Calculated properties

Within PBEsol on HSE06 geometries, substitutional Al next to interstitial Fe (Al(Si)–Fe(i)) in diamond cubic Si [Fd-3m] (charge 0, spin 3/2, about Cs symmetry, nucleus: Si with 4 Si at 2.36 to 2.42 Å and 1 Fe at 2.72 Å, 2.72 Å from the atom with the most spin, mean of 2 alike) (remark: the isotropic part lacks core polarization) is found to have a ²⁹Si Fermi contact term of -5.45 MHz and a b(²⁹Si) (A∥ = a + 2b) of -1.20 MHz.
Interstitial C (C(i)) in beta-Si3N4 (charge -1, spin 1/2, about Cs symmetry, nucleus: Si with 3 N at 1.72 to 1.74 Å and 1 C at 1.85 Å, 2.52 Å from the atom with the most spin, mean of 2 alike) was studied in DD-PBE0 on HSE06 geometries (remark: the isotropic part lacks core polarization), where its ²⁹Si Fermi contact term equals -98.4 MHz and its b(²⁹Si) (A∥ = a + 2b) equals -4.99 MHz.
A N atom occupying a C lattice site next to an O atom occupying a C lattice site (N(C)–O(C)) in 4H-SiC (4H polytype, charge 0, spin 1/2, on the hexagonal site of C and the quasi-cubic site of C, about Cs symmetry, nucleus: Si with 3 C at 1.86 to 2.00 Å and 1 Si at 2.47 Å, 2.47 Å from the atom with the most spin) was studied in HSE06 hybrid DFT (remark: this charge is never the stable one; the isotropic part lacks core polarization), where its ²⁹Si Fermi contact term equals -24.4 MHz and its b(²⁹Si) (A∥ = a + 2b) equals -2.13 MHz.
A Ga atom occupying a Si lattice site (Ga(Si)) in α-quartz SiO2 [P3221] (charge +1, spin 1, about C1 symmetry, nucleus: Si with 4 O at 1.58 to 1.69 Å, 1.69 Å from the atom with the most spin, the lower in isotropic coupling's size of 2 such) was studied in r²SCAN on HSE06 geometries (remark: HSE06, which gave the structure, may spread the hole too far; the isotropic part lacks core polarization), where its ²⁹Si Fermi contact term equals 14.4 MHz and its b(²⁹Si) (A∥ = a + 2b) equals 0.25 MHz.